Simulation summary

Within rev-vdW-DF2, graphite (C) (P6_3/mmc, hexagonal) ((0001) plane strained biaxially by +1%, remaining dimensions unchanged) (remark: without LO-TO splitting) is found to have a top optical phonon of 1509 cm⁻¹. In the lab, unstrained C (graphite, P63/mmc) shows a highest zone-centre phonon of 1588 cm⁻¹ (E1u infrared-active mode, infrared spectroscopy). Within PET-OMat-S (machine-learned potential), LaPd2P2 (I4/mmm, tetragonal) (remark: without LO-TO splitting) is found to have a top optical phonon of 365 cm⁻¹.